Calculated properties

compound & space group & method & result \\
\hline
Mg$_{4}$Pd$_{2}$Au$_{3}$ & #12 & r²SCAN & EFG tensor eigenvalue V$_{zz}$ for Pd 5.55 ×10²¹ V/m²; η$_{Q}$(Pd) 0.61; size of the Pd NMR quadrupolar coupling C$_{Q}$ 88.6 MHz; highest Pd NQR frequency 25.0 MHz \\
La$_{2}$CSe & #166 & r²SCAN & EFG tensor eigenvalue V$_{zz}$ for Se 1.53 ×10²¹ V/m²; η$_{Q}$(Se) 0.00 \\
SrRhZnIn & #160 & r²SCAN & EFG tensor eigenvalue V$_{zz}$ for Sr -5.85 ×10²¹ V/m²; η$_{Q}$(Sr) 0.00; size of the Sr NMR quadrupolar coupling C$_{Q}$ 43.1 MHz; highest Sr NQR frequency 7.19 MHz; EFG tensor eigenvalue V$_{zz}$ for Rh 2.37 ×10²¹ V/m²; η$_{Q}$(Rh) 0.00 \\
Rb$_{2}$PbZn$_{2}$Se$_{4}$ & #12 & r2SCAN+rVV10 & EFG tensor eigenvalue V$_{zz}$ for Zn -3.81 ×10²¹ V/m²; η$_{Q}$(Zn) 0.40; size of the Zn NMR quadrupolar coupling C$_{Q}$ 11.3 MHz; highest Zn NQR frequency 3.28 MHz \\